Calculated properties

compound	space group	system	method	remark	result
CaGe4O9	C2	+1% biaxial strain in the (010) plane	DFT (r2SCAN)	doubtful	directional harmonic mean hole mass ⟨1/mh*⟩⁻¹ 7.005 m₀
monoclinic As2BiCa4Mg2Sb	Cm	uniaxial [001] strain of +1%, laterally clamped	DFT (LDA)	-	directional harmonic mean hole mass ⟨1/mh*⟩⁻¹ 0.352 m₀
monoclinic Cd5S5SeZn	Cm	-	DFT (r2SCAN)	-	directional harmonic mean hole mass ⟨1/mh*⟩⁻¹ 0.418 m₀
SrPdBr6	R-3	-	DFT-PBEsol	doubtful: two programs disagree under PBEsol	directional harmonic mean hole mass ⟨1/mh*⟩⁻¹ 3.473 m₀; ν_VRH 0.366; longitudinal wave velocity of the polycrystalline aggregate 2.789 km/s
monoclinic C3FN	P21/m	under 3 GPa	r2SCAN+D3(BJ)	-	directional harmonic mean hole mass ⟨1/mh*⟩⁻¹ 2.410 m₀
orthorhombic carbon disulfide	Cmce	under 4 GPa	TASK	doubtful	directional harmonic mean hole mass ⟨1/mh*⟩⁻¹ 0.799 m₀
beta-magnesium pyrovanadate	-	ε_[010] = -1%, uniaxial	DFT (r2SCAN)	-	directional harmonic mean hole mass ⟨1/mh*⟩⁻¹ 2.551 m₀; elastic strain energy 0.433 meV per atom; uniaxial stress σ (positive in tension) -1.146 GPa
trigonal Bi2O6Sr	P-31m	under 2.5 GPa	MS-PBEl	-	directional harmonic mean hole mass ⟨1/mh*⟩⁻¹ 4.085 m₀